Relaxed structures from a DFT study of a neutral Ga atom on Ge's site in clean Ge(111)-2×2 with adatoms

They can include metastable forms and reference structures, such as a clean host or a free molecule. Learned potentials proposed many of the starting structures, and made any amorphous part.

A slab (GaGe122H12, net moment 1 μB), relaxed in r2SCAN+rVV10 with the first 36 atoms held:
135
Lattice="13.8573 0 0 6.9286 12.0007 0 0 0 30" pbc="T T F"
H 4.619 0 6
H 11.548 0 6
H 1.155 2 6
H 8.083 2 6
H 4.619 4 6
H 11.548 4 6
H 8.083 6 6
H 15.012 6 6
H 4.619 8.001 6
H 11.548 8.001 6
H 8.083 10.001 6
H 15.012 10.001 6
Ge 4.619 0 7.54
Ge 11.548 0 7.54
Ge 1.155 2 7.54
Ge 8.083 2 7.54
Ge 4.619 4 7.54
Ge 11.548 4 7.54
Ge 8.083 6 7.54
Ge 15.012 6 7.54
Ge 4.619 8.001 7.54
Ge 11.548 8.001 7.54
Ge 8.083 10.001 7.54
Ge 15.012 10.001 7.54
Ge 0 0 8.357
Ge 6.929 0 8.357
Ge 3.464 2 8.357
Ge 10.393 2 8.357
Ge 6.929 4 8.357
Ge 13.857 4 8.357
Ge 3.464 6 8.357
Ge 10.393 6 8.357
Ge 6.929 8.001 8.357
Ge 13.857 8.001 8.357
Ge 10.393 10.001 8.357
Ge 17.322 10.001 8.357
Ge 13.858 0.013 10.793
Ge 3.46 2 10.793
Ge 10.381 2.019 10.797
Ge 6.955 4.009 10.786
Ge 13.857 3.993 10.794
Ge 3.47 6 10.805
Ge 10.373 5.982 10.786
Ge 6.935 7.991 10.794
Ge 13.859 8.004 10.794
Ge 10.39 9.997 10.805
Ge 17.31 10.005 10.793
Ge 13.863 11.997 10.794
Ge 2.309 0.001 11.621
Ge 9.241 0.007 11.627
Ge 5.78 2.007 11.564
Ge 12.693 2.002 11.626
Ge 2.308 3.999 11.621
Ge 5.782 5.993 11.628
Ge 12.693 5.999 11.566
Ge 9.242 7.99 11.626
Ge 16.167 8 11.62
Ge 5.774 10 11.559
Ge 12.705 10.001 11.621
Ge 9.238 4.001 11.657
Ge 5.787 1.986 13.996
Ge 12.709 5.982 13.999
Ge 19.627 10.007 13.989
Ge 2.303 0.007 14.08
Ge 12.711 2.018 14.088
Ge 2.31 3.992 14.081
Ga 9.234 4.011 14.086
Ge 5.797 6.016 14.09
Ge 9.217 7.992 14.088
Ge 16.165 8.004 14.078
Ge 12.709 9.993 14.081
Ge 16.145 11.996 14.09
Ge 4.629 0.02 14.839
Ge 8.067 2.02 14.834
Ge 4.646 3.974 14.832
Ge 11.539 4.026 14.842
Ge 14.989 6.001 14.846
Ge 11.558 7.963 14.839
Ge 18.488 8.03 14.844
Ge 8.052 10.006 14.843
Ge 18.485 11.984 14.84
Ge 1.156 1.997 14.921
Ge 8.099 5.982 14.92
Ge 15.015 9.989 14.921
Ge 4.658 0.065 17.299
Ge 7.998 1.991 17.285
Ge 4.662 3.936 17.292
Ge 11.605 4.08 17.292
Ge 14.925 5.999 17.305
Ge 11.589 7.922 17.299
Ge 18.52 8.082 17.303
Ge 7.991 10.005 17.303
Ge 18.515 11.933 17.3
Ge 14.992 2.005 17.395
Ge 8.084 6.037 17.383
Ge 15.018 9.986 17.395
Ge 10.394 2.011 17.727
Ge 17.321 6.007 17.732
Ge 10.388 9.992 17.732
Ge 3.448 2.002 18.211
Ge 6.946 4.019 18.204
Ge 13.866 11.987 18.224
Ge 13.855 0.007 18.259
Ge 13.858 3.999 18.271
Ge 10.383 5.995 18.251
Ge 6.927 8.003 18.271
Ge 13.857 8.003 18.259
Ge 17.316 10.005 18.259
Ge 10.401 2.016 20.135
Ge 17.304 6.031 20.136
Ge 10.377 10.005 20.136
Ge 6.922 0.008 20.729
Ge 3.468 2.012 20.719
Ge 6.92 4.006 20.712
Ge 13.758 4.154 20.772
Ge 10.568 6.023 20.755
Ge 13.771 7.848 20.763
Ge 6.842 8.176 20.771
Ge 17.496 10.002 20.763
Ge 20.678 11.862 20.763
Ge 9.338 0.101 21.322
Ge 12.598 2.008 21.303
Ge 9.335 3.922 21.32
Ge 16.194 4.142 21.324
Ge 5.642 6.053 21.317
Ge 16.211 7.927 21.303
Ge 9.283 8.094 21.298
Ge 12.567 9.962 21.324
Ge 9.258 11.879 21.321
Ge 5.773 2.009 21.476
Ge 12.696 6.007 22.031
Ge 19.625 10.013 22.04
Ge 10.41 2.009 22.767
Ge 17.314 6.026 22.764
Ge 10.375 9.985 22.764
